Calculated properties

| formula | case | method | remark | shortest Si–O bond length [Å] | length of the longest silicon–oxygen bond [Å] | substrate–adsorbate bond distance d(Si–N) [Å] |
|---|---|---|---|---|---|---|
| dehydrated a-SiO₂ surface carrying free OH groups (1.4 per nm²) alongside strained, exposed Si atoms | surface Si atom (bonded to 4 O, and to N of the adsorbate; 1.4 Å below the adsorbate-free surface's top heavy atom) beside intact adsorbed Sn(NMe2)4, 0.69 nm⁻² coverage | r²SCAN+rVV10 | one small patch, and a learned potential made the glass; the surface is metastable, as it has a lower form | 1.67 | 1.95 | 1.84 |